First-principles data

| Crystal | Symmetry | System | Functional | Remark | Result |
|---|---|---|---|---|---|
| B₂H₆ on unpassivated RuAl(110) | - | adsorbed without dissociation, 1.00/nm² | r²SCAN+rVV10 | this method missed its lab check; at best metastable, as a reacted form is lower in r2SCAN+rVV10 | adsorption energy (negative if bound) -0.69 eV |
| gas-phase reaction Ag(dmap) + H2O → Ag(OH) + Hdmap | - | dmap: 1-dimethylamino-2-propoxo | CCSD(T)//PBE0-D3(BJ) | not checked against measurements | reaction enthalpy at 298 K 45.9 kJ/mol |
| Co(CH₂CHCH₂)* ⟶ Co* + CH₂CHCH₂* dissociation on the Si-terminated (111) facet of CoSi₂ | - | - | rev-vdW-DF2 | this method puts whole depositions too far uphill | reaction energy (each species adsorbed separately) 0.55 eV |
| Pd | #225 | oxygen in an interstitial position (Oᵢ), O₂ partial pressure of 1 bar, provided no compound precipitates | r²SCAN+rVV10 on rescaled r²SCAN geometries | the same calculation in r2SCAN missed its lab check on heats of solution; run without spin, though r2SCAN would give the crystal moments | log10 of the solubility in O atoms per host atom (100 °C) -11.5; log10 of the solubility in O atoms per host atom (400 °C) -8.4; log10 of the solubility in O atoms per host atom (800 °C) -6.9 |
| the aqueous equilibrium [Sn(OH)(H2O)5]³⁺ ⇌ [Sn(OH)2(H2O)4]²⁺ + H⁺ | - | - | PBE0-D3(BJ)/SMD//B3LYP-D4 with no outer waters and a literature proton hydration energy | the same calculation in ωB97M-V/SMD missed its lab check; the method's mean absolute error on like measurements is 4.1 log units | pKa at 25 °C -12.5 |
| GaN | #186 | N-site As at a c-type TSD, Burgers vector b = [0001], ξ ∥ [0001], most stable core structure found, defect spacing of 10.4 Å along the dislocation line | DFT (r2SCAN) | this method missed its lab check in Si | binding energy to the dislocation (positive if they attract, Fermi level 1.02 eV above the valence band) 3.61 eV; binding energy to the dislocation (positive if they attract, Fermi level 2.25 eV above the valence band) 3.15 eV |
| gaseous Ph | - | name: phenyl radical | CCSD(T)//ωB97X-D3(BJ) | - | adiabatic ionization energy 8.23 eV; adiabatic electron affinity 1.12 eV |
| lone Pt ad-atom on Ti(0001) | - | - | DFT-PBEsol | the same calculation in r2SCAN+rVV10 missed its lab check on barriers; the program warned about an electronic state | hopping diffusion barrier in the easiest direction 0.273 eV |
| H-MoSTe-on-WSe₂ bilayer (AbA CbC, upper layer S-Mo-Te from the interface outward) | - | bottom-up stacking notation, uppercase anions, strained into a commensurate 1×1 cell | r²SCAN+rVV10 | not checked against measurements | energy relative to AbA BaB stacking 10.82 meV per unit cell; interlayer spacing between the facing atomic planes 3.169 Å; electrostatic potential step (vacuum above minus below) 1383.4 mV; interlayer shear mode of rigid layers 13.6 cm-1; interlayer breathing mode of rigid layers 25.5 cm-1; electron transfer from the lower layer to the upper 4.65 ×10¹² cm⁻² |
| gaseous TaCl4(dmp) | - | name: tetrachloro(3-dimethylaminopropyl)tantalum | ωB97M-V//ωB97X-D3(BJ) | not checked against measurements; the ion is at best metastable | adiabatic ionization energy 8.26 eV |
| NaCl-type MgO–BeO superlattice with (110) orientation | - | P21 structure at zero stress, 4 + 2 cation planes per period, a ≤ b (pseudocubic) | PBEsol on r²SCAN+rVV10 geometries | this method missed its lab check | optical permittivity along a 3.13; optical permittivity along b 3.09; optical permittivity along c 3.12 |
| one Mo atom replacing one Si atom 0.4 Å under the Si-terminated (10-12) face of NbSi₂ | - | - | BEEF-vdW on rescaled rev-vdW-DF2 geometries | the same calculation in rev-vdW-DF2 missed its lab check on pure metals | substitution energy (Mo taken from solid Mo, Si returned to solid Si) 2.02 eV; segregation energy (from the like site 4.1 Å deep, negative if this site is favored) -0.17 eV |
| HfCl4 adsorbed on α-cristobalite SiO2(101) with 4.9 NH2 per nm² | - | coverage 0.61 per nm², intact | r²SCAN+rVV10 | the surface is metastable, as it has a lower form | deformation energy of the surface 0.55 eV; deformation energy of the adsorbate 1.15 eV; interaction energy of the deformed adsorbate and surface -3.42 eV; nonlocal dispersion term of the adsorption energy -0.49 eV; zero-point energy change on adsorption 0.02 eV; highest harmonic wavenumber of the adsorbate 372 cm-1 |
| bare Ru(0001) | - | surface Ru atom (bonded to 9 Ru, and to C of the adsorbate; 0.1 Å above the adsorbate-free surface's top heavy atom; one of 2 alike) beside the adsorbed product of the step W(CO)5* → W(CO)4* + CO* (earlier: W(CO)6 dissociates at its bond to CO), coverage 0.99 per nm² | r²SCAN+rVV10 | the product may have lower forms | shortest bond length Ru-Ru 2.65 Å; longest bond length Ru-Ru 2.78 Å; bond length Ru-C (to the adsorbate) 1.88 Å |
| Cd-substituted wurtzite ZnO (41.7% cation-site substitution) | - | fully relaxed, single Zn₂₈Cd₂₀O₄₈ SQS | r²SCAN+rVV10 | the gap is narrow, which makes responses unsure | effective polar phonon frequency (perpendicular to c) 374 cm-1; effective polar phonon frequency (along c) 350 cm-1 |
| amorphous Si2N2O | - | reaction Si-O + NH3 → Si-NH2 + H-O of one molecule with one Si-O bond, at one 1.63 Å bond picked for a low transition state, with the attacked Si bonded to 3 O and 1 N, and the leaving O to 2 Si at an angle of 122° to the bond, in the product | r²SCAN+rVV10 | a learned potential made the glass; the attacked bond doesn't fully break | distance from the attacked Si to the leaving O 1.96 Å; distance from the attacked Si to the molecule's N 1.71 Å; distance from the molecule's N to the transferred H 2.37 Å; distance from the leaving O to the transferred H 0.98 Å |